rev-vdW-DF2 gives MoS2 in P-6m2 an exfoliation energy of 23.11 meV/Å^2.
r2SCAN predicts that tetragonal Pd9FeTi2 in No. 123 has a crystallographic density D_x of 10.48 g/cm3, a signed distance to the hull of all other phases (positive above) of -1 meV/atom, an atomisation energy per atom of 4.75 eV atom⁻¹ and a DOS(E_F) of 0.26 per eV per atom.
r2SCAN predicts that monoclinic InCd2AgS4 in No. 8 has a total magnetic moment per atom of 0.00 μB per atom.
r2SCAN+rVV10 gives orthorhombic Th5Ge4Se(105) in No. 71 a WF of 3.51 eV.
r2SCAN+D4 predicts that BiTe in P-3m1 has a bulk modulus B_0 of 29 GPa.
r2SCAN predicts that Zr2Ta4Al7 in R-3m has a volume per atom of 16.9 Å3/atom.
r2SCAN+rVV10 gives tetragonal ZrAsS in No. 129 a total magnetic moment per atom of 0.00 μB per atom.
learned potential, on a structure that it relaxed and DFT didn't predicts that the (100) surface of AuSbTe in C2/m has a MLIP adsorption energy of H (MLIP-relaxed structure, no DFT relaxation) of 0.34 eV.
GIPAW in r2SCAN-L, on the structure from r2SCAN gives tetragonal Hf3GeO8 in No. 121 (element: O) a mean δ_iso(¹⁷O) of 254 ppm and a largest ¹⁷O shielding span Ω of 108 ppm.
r2SCAN gives orthorhombic Ga2Hf3Sb in No. 63 a crystallographic density D_x of 11.03 g/cm3, a signed distance to the hull of all other phases (positive above) of 116 meV/atom, an atomisation energy per atom of 5.09 eV atom⁻¹ and a DOS(E_F) of 0.33 per eV per atom.
r2SCAN gives Cu7Ag in Fm-3m a modulus of rigidity of 45 GPa and a Young's modulus of elasticity of 122 GPa.
r2SCAN predicts that orthorhombic PtCaSb in No. 62 has a total magnetic moment per atom of 0.00 μB per atom.
the study of doping limits (r2SCAN+rVV10, against HSE06's band edges) predicts that orthorhombic antimony telluride in No. 62 has an n-type doping limit below the conduction band minimum of 0.29 eV.
r2SCAN predicts that orthorhombic RuTmP in No. 62 has a bulk modulus B_0 of 167 GPa.
r2SCAN+rVV10 gives hexagonal Au3Sr7 in No. 186 an E_form of -0.51 eV atom⁻¹.
r2SCAN+rVV10 predicts that Bi7CrSb24S48 in P1 (remark: the magnetic order is undecided) has a maximum on-site magnetic moment of 2.69 μ_B, a μ_0M_s of 0.02 T and a ferromagnetic stabilization energy relative to the lowest competing magnetic order of 0.0 meV per magnetic atom.
HSE06, as a correction to r2SCAN predicts that monoclinic silver vanadium phosphorus oxide(201) in No. 12 (remark: the crystal distorts in a learned potential) has an electron affinity χ calculated with HSE06 of 4.19 eV and a HSE06 ionisation potential (IP) of 7.65 eV.
r2SCAN gives orthorhombic Al2Cu3La(201) in No. 65 a WF of 3.72 eV.
HSE06 predicts that tetragonal Sn3SrTe4 in No. 123 has a calculated minimum direct band gap of 0.53 eV and a calculated band gap with SOC of 0.27 eV.
r2SCAN predicts that monoclinic TiZr2C2 in No. 12 has a volume per atom of 14.6 Å3/atom.
r2SCAN predicts that the (010) surface of Sc5AsS4 in Immm (remark: on (010), next to Sc) has an adsorption energy ΔE_ads of NH3 dissociated into neighboring fragments, calculated with r2SCAN of -0.10 eV.
RPBE gives the (311) surface of U2Ni21B6 in Fm-3m (no spin) (remark: perhaps lowered by a distortion) a specific surface energy of 1.97 J m⁻².
r2SCAN gives SrCeCu2Ge2 in P-3m1 a bulk modulus B_0 of 70 GPa.
r2SCAN+rVV10 gives monoclinic diphosphorus trisulfide in No. 14 a bulk modulus B_0 of 20 GPa.